| Compound | Space group | Case | Method | Remark | Result |
|---|---|---|---|---|---|
| the reaction Ru(Me-amd)* + O* → Ru(CH3NC(CH3)NCH2)* + OH* on Ru(0001) | - | Me-amd: N,N'-dimethylacetamidinate | rev-vdW-DF2 | this method puts whole depositions too far uphill | energy change of the surface reaction, each species adsorbed on its own 0.31 eV |
| organosilicate glass (SiCOH) with 25% of its bridges as Si-CH2-Si (Si32C16O48H32 model) | - | reaction Si-C + NH3 → Si-NH2 + H-C of one molecule with one Si-C bond, one site picked for a low-lying TS, d(Si–C) = 1.86 Å, attacked Si bound to 2 O + 2 C, leaving C to 2 H + 2 Si, ∠Si–C–X = 105°, 106°, 126° | transition-state theory on r²SCAN+rVV10 | not checked against measurements; the glass is a bond-switching model; no tunnelling or back reaction | base-10 logarithm of the ZPE-inclusive rate prefactor in s⁻¹ at 25 °C 10.8; lg k at 400 °C (rate constant k in s⁻¹, reactant molecule already beside the bond) -4.9; log10 of the reaction rate per bond in s⁻¹ at 400 °C, in equilibrium with the gas at 1 bar -7.6; base-10 logarithm of the ZPE-inclusive rate prefactor in s⁻¹ at 400 °C 10.1; lg k at 900 °C (rate constant k in s⁻¹, reactant molecule already beside the bond) 1.3; log10 of the reaction rate per bond in s⁻¹ at 900 °C, in equilibrium with the gas at 1 bar -2.1 |
| monoclinic ZrO2 | P21/c | Fe on Zr's site, charge 0, spin 2, about C1 symmetry, nucleus: Zr with 7 O at 2.04 to 2.27 Å, 3.15 Å from the atom with the most spin | hybrid DFT (HSE06) | the ground state is unsure | integrated spin magnetization in the atom's Voronoi volume 0.002 electrons; Ns↑ − Ns↓ in the atom's PAW sphere 0.002 electrons |
| F on O's site in amorphous InGaZnO4 of low density (4.75 g/cm³) | - | at an O site originally bonded to Ga at 1.83 Å, Ga at 1.85 Å, Zn at 1.90 Å | hybrid DFT (HSE06) | a learned potential made the glass; not checked against measurements; one site in one model | energy of reaction of ½F2 with the oxygen vacancy of charge 0 to give a filled site of charge +1 (Fermi level at the bottom of the conduction band, negative if energetically favourable) -4.24 eV; energy of reaction of ½F2 with the oxygen vacancy of charge +2 to give a filled site of charge +1 (Fermi level at the bottom of the conduction band, negative if energetically favourable) -5.00 eV |
| the gas-phase reaction Al(C2H5)2Cp → Al(C2H5)2 + Cp | - | - | a collision-limit estimate on ωB97M(2)//PBE0-D3(BJ) with Lindemann falloff | not checked against measurements | log k upper limit (base 10, k in s⁻¹) at 300 °C and 100 Pa N2 -11.5 |
| gas-phase electron-impact dissociative ionization GaH3(CO) + e⁻ → GaH3⁺ (weakly bound complex) + CO + 2e⁻ | - | - | ωB97M-V//ωB97X-D3(BJ) | not checked against measurements | Eth (thermochemical, 0 K) 10.52 eV |
| freestanding (110)-oriented monoclinic HfO2 (P21/c) thin film with a thickness of 6 cation layers | - | clean surface | r²SCAN+rVV10 | this method missed its lab check | deviation of the cation interplanar spacing d_1,2 from its bulk value (planes indexed from the surface, averaged over the two film surfaces) -17.3 %; deviation of the cation interplanar spacing d_2,3 from its bulk value (planes indexed from the surface, averaged over the two film surfaces) 8.5 %; deviation of the cation interplanar spacing d_3,4 from its bulk value (planes indexed from the surface, averaged over the two film surfaces) -8.6 % |
| 3-layer stack of GaS in AbbA CaaC AccA stacking | - | sites labeled bottom to top, uppercase for anions and lowercase for cations | rev-vdW-DF2 | not checked against measurements | VB edge position relative to E_vac on the upper side -5.996 eV; EC − E_vac,top -4.139 eV |
| indium mononitride | P6_3mc | glide on (0001) with slip vector 1/3[1-100], glide set, p = 2×10²⁰ cm⁻³ | LDA on r²SCAN geometries | not checked against measurements | unstable stacking fault energy γ_usf with relaxation only normal to the slip plane 1465 mJ/m²; GSFE at full slip (normal relaxation only) 68.1 mJ/m² |
| splitting of adsorbed SiH2F into adsorbed SiH2 and one fluorine adatom on the silicon-terminated (10-11) plane of hexagonal MoSi2 | - | - | harmonic transition-state theory on RPBE//rev-vdW-DF2 | the surface itself rearranges; further bonds break past the saddle | log10 kb (s⁻¹ per site, unit coverages) at 300 °C 8.7 |
| β-Si3N4(0001) substrate with reactive-site densities of 6.0 NH2/nm² and 6.0 NH/nm² | - | reaction N-H* + Hf(NEt2)4 → N-Hf(NEt2)3* + HNEt2 (first ligand exchange), surface supercell of 1.50 nm² | RPBE//r²SCAN+rVV10 | not checked against measurements; includes a rearrangement after desorption | E_des of the gaseous product -2.15 eV |
| Co(CO)2⁺ + SiH3⁻ channel in the electron-impact ion-pair dissociation of gas-phase Co(SiH3)(CO)2 | - | - | r²SCAN-D4//ωB97X-D3(BJ) | not checked against measurements; a ground state's spin is unsure | Eth (thermochemical, 0 K) 7.86 eV |
| ZnTe | F-43m | twin lamella three spacings thick on (111), both faces together | DFT (r2SCAN) | - | expansion normal to the fault plane 0.035 angstrom; change in electron potential energy across the fault in the direction of the cation face -0.018 eV |
| clean Mo(110) | - | reaction MoCl5 → MoCl4* + Cl* at a full inhibitor layer of 1-hexyne (bound by BuCCH → C6H9* + ½ H2; 5.9 per nm²), 1.54 nm² supercell, gas pressure 10 Pa | transition-state theory on rev-vdW-DF2//r²SCAN+rVV10 | not checked against measurements; a structure isn't fully relaxed; from a constrained structure, not a true saddle; the adsorbed precursor is ionized, so this holds only at about one per cell; the final products' energy is unknown; the top may be a constrained point on the way into the layer; with estimated vibrations | common logarithm of the net per-site reaction rate in s⁻¹ at 250 °C, competition from other reactions ignored -29.4; common logarithm of the net per-site reaction rate in s⁻¹ at 400 °C, competition from other reactions ignored -23.1; common logarithm of the net per-site reaction rate in s⁻¹ at 550 °C, competition from other reactions ignored -19.0 |
| gaseous Rh(EtCp)(C2H4) | - | name: (ethylcyclopentadienyl)(ethylene)rhodium | ωB97M-V//ωB97X-D3(BJ) | - | ΔE(singlet → triplet) excluding zero-point energy 0.39 eV |
| gas-phase reaction CH3CH(CH3)NCHCHNC(CH2)CH3 → CH3C(CH2)NCHCHNC(CH3)CH3 + H | - | - | r²SCAN-D4//PBE0-D3(BJ) | not checked against measurements | heat of reaction, ΔH, at 298 K 285.4 kJ mol⁻¹ |